Calculated properties

r2SCAN+rVV10 with HSE06 band edges run on rhombohedral Al₆Ge₅ (101̄1)/TiO₂ (101) (I4₁/amd) junction finished: valence-band edge of the film above that of the substrate = 2.84 eV, conduction-band edge of the film above that of the substrate = 0.0513 eV